Simulation summary

With r²SCAN, we obtain for strontium copper oxide (SrCu2O2) (space group I4_1/amd) an optical dielectric constant calculated with r2SCAN of 5.56.